DFT results

ωB97X-D3(BJ) run on reactant complex of the gas-phase ligand exchange Mo((CH3)3CN)2(N(CH3)2)2 + Al(CH3)3 → Mo((CH3)3CN)2(N(CH3)2)(CH3) + Al(N(CH3)2)(CH3)2, singlet state finished: Al-N distance (bond that the reaction forms) = 2.04 Å, Al-N Mayer bond order (bond that the reaction forms) = 0.41
ωB97X-D3(BJ) run on reactant complex of the gas-phase ligand exchange Hf(N(CH3)2)4 + AlH(CH3)2 → HfH(N(CH3)2)3 + Al(N(CH3)2)(CH3)2, singlet state finished: Al-N distance (bond that the reaction forms) = 1.95 Å, Al-N Mayer bond order (bond that the reaction forms) = 0.53
ωB97X-D3(BJ) run on reactant complex of the gas-phase protolysis Al(N(CH3)2)3 + CH3SH → Al(N(CH3)2)2(CH3S) + HN(CH3)2, singlet state finished: Al-N distance (bond that the reaction breaks) = 1.80 Å, Al-N Mayer bond order (bond that the reaction breaks) = 1.06, H-S distance (bond that the reaction breaks) = 1.34 Å, H-S Mayer bond order (bond that the reaction breaks) = 0.94, Al-S distance (bond that the reaction forms) = 2.55 Å, Al-S Mayer bond order (bond that the reaction forms) = 0.45
B3LYP-D4/C-PCM run on the intermediate in the aqueous cleavage of the Al-N bond of AlF2(H2O)-NHAl(OH)2(H2O) (a cluster model of AlN) by HF with H3O⁺, 3 further explicit waters, etchant at 1 mol/L, its parts already together, a path on which the metal first binds the new group; at this point: with the bond whole and a new group other than water on the metal finished: Al-N distance (bond to the leaving group) = 1.920 Å
B3LYP-D4/C-PCM run on the first intermediate in the aqueous cleavage of the Al-N bond of AlF2(H2O)-NHAl(OH)2(H2O) (a cluster model of AlN) by HF2⁻, 3 further explicit waters, etchant at 1 mol/L, a path on which the metal first binds the new group; at this point: with the bond whole and a new group other than water on the metal finished: Al-N distance (bond to the leaving group) = 1.933 Å
ωB97X-D3(BJ) run on gas-phase reaction Al(CH3)2(NH2) + NH3 → Al(CH3)(NH2)2 + CH4 finished: Al-N distance (new bond in the first product) = 1.78 Å, Al-N Mayer bond order (new bond in the first product) = 1.17, Hirshfeld charge on the Al in the first product = 0.58 e, H-C distance (new bond in the second product) = 1.10 Å, H-C Mayer bond order (new bond in the second product) = 1.00
ωB97X-D3(BJ) run on the product complex of the gas-phase ligand exchange Mo(N(CH3)2)4 + AlH3 → MoH(N(CH3)2)3 + AlH2(N(CH3)2), singlet finished: Al-N distance (bond that the reaction forms) = 1.91 Å, Al-N Mayer bond order (bond that the reaction forms) = 0.67